First-principles data

With r²SCAN+rVV10, we obtain for LaCuI (space group P-3m1) an average atomic basin volume of lanthanum from Bader analysis of 24.1 Å³, an average atomic basin volume of copper from Bader analysis of 20.6 Å³ and an average atomic basin volume of iodine from Bader analysis of 46.6 Å³. With DFT-r2SCAN, we obtain for tetragonal Hf2VAl (space group #123) an average atomic basin volume of hafnium from Bader analysis of 18.3 Å³, an average atomic basin volume of vanadium from Bader analysis of 16.9 Å³ and an average atomic basin volume of aluminum from Bader analysis of 20.8 Å³. With DFT-r2SCAN, we obtain for tetragonal Cs2KGdF6 (space group #87) an average atomic basin volume of cesium from Bader analysis of 36.8 Å³, an average atomic basin volume of potassium from Bader analysis of 18.7 Å³, an average atomic basin volume of gadolinium from Bader analysis of 14.4 Å³ and an average atomic basin volume of fluorine from Bader analysis of 17.9 Å³. Calculations on monoclinic C14H10Cl2Fe2O4Si (space group #15) with r²SCAN+rVV10 yield an average atomic basin volume of iron from Bader analysis of 10.2 Å³, an average atomic basin volume of hydrogen from Bader analysis of 6.2 Å³, an average atomic basin volume of silicon from Bader analysis of 10.7 Å³, an average atomic basin volume of carbon from Bader analysis of 10.4 Å³, an average atomic basin volume of oxygen from Bader analysis of 19.4 Å³ and an average atomic basin volume of chlorine from Bader analysis of 33.0 Å³. With r²SCAN+rVV10, we obtain for orthorhombic LuPoBr (space group #59) an average atomic basin volume of lutetium from Bader analysis of 15.7 Å³, an average atomic basin volume of polonium from Bader analysis of 46.4 Å³ and an average atomic basin volume of bromine from Bader analysis of 40.3 Å³. Calculations on monoclinic Sc2Se (space group #12) with DFT-r2SCAN yield an average atomic basin volume of scandium from Bader analysis of 17.1 Å³ and an average atomic basin volume of selenium from Bader analysis of 28.2 Å³. Calculations on orthorhombic Rb4Ta2S11 (space group #29) with r²SCAN+rVV10 yield an average atomic basin volume of rubidium from Bader analysis of 27.7 Å³, an average atomic basin volume of tantalum from Bader analysis of 12.0 Å³ and an average atomic basin volume of sulfur from Bader analysis of 29.8 Å³. With r²SCAN+rVV10, we obtain for C8H16F4O2Te (space group P-1) an average atomic basin volume of carbon from Bader analysis of 8.2 Å³, an average atomic basin volume of hydrogen from Bader analysis of 6.5 Å³, an average atomic basin volume of oxygen from Bader analysis of 12.1 Å³, an average atomic basin volume of tellurium from Bader analysis of 14.5 Å³ and an average atomic basin volume of fluorine from Bader analysis of 15.6 Å³.